Computed values

According to PET-MAD corrected by r2SCAN, by classical dynamics, Na2WO4 [Fd-3m] (element: Na, temperature: 600, vacancies: 2) (remark: an upper limit) has a log₁₀ Dtr of Na (or upper bound) at 600 K for a vacancy fraction of 2% on its sublattice (classical MD, DFT-corrected potential) of -7.34 cm²/s and a log Na-ion conductivity (or upper bound) at 600 K with 2% Na vacancies of -2.47 log₁₀ of S/cm.
According to r2SCAN meta-GGA, Bi2TlPd [P4/nmm, tetragonal] has an enthalpy of formation of 0.0 eV/atom.
At the r2SCAN+rVV10 level, the (110) surface of GaSbO4 [P-421m] shows an IE (semilocal DFT) of 8.15 eV and a semilocal EA of 6.62 eV.
At the PBEsol level, TiN: the TiN(001) surface with 1 Hf, 1 N and 2 H added, structure 029c9a shows an energy difference ΔE with respect to the starting configuration of -4.32 eV.